First-principles data

r2SCAN meta-GGA gives rhombohedral Y8GeAs4S3 [R-3m] an elastic tensor component C11 of 158 GPa, an elastic tensor component C12 of 40.9 GPa, an elastic tensor component C13 of 53.9 GPa, an elastic tensor component C33 of 143 GPa, an elastic tensor component C44 of 71.1 GPa and an elastic tensor component C14 of -18.1 GPa. r2SCAN meta-GGA predicts that Fr3RbHg2F9 [P-3m1] has a Js of 0.037 T and a spin polarization at EF of -100 %. r2SCAN meta-GGA gives tetragonal Co4Ga [I4/m] a ΔHf of -0.03 eV per atom. r2SCAN shifted to the HSE06 gap gives monoclinic Tl2RuF6 [C2/m] a long-wavelength index of refraction of 1.82, a high-frequency dielectric constant of 3.31, a real part of the complex refractive index at 589 nm of 1.86, a long-wavelength birefringence of 0.034, a birefringence (λ = 589 nm) of 0.026 and a threshold energy for direct absorption of 1 per micrometer of 2.52 eV.